r2SCAN shifted to the HSE06 gap gives Sr<sub>2</sub>LaTaN<sub>4</sub> (strontium lanthanum tantalum nitride) (#31) a refractive index n<sub>a</sub> at 589 nm of 2.47, a refractive index n<sub>b</sub> at 589 nm of 2.39 and an index of refraction along c at a wavelength of 589 nm of 2.40.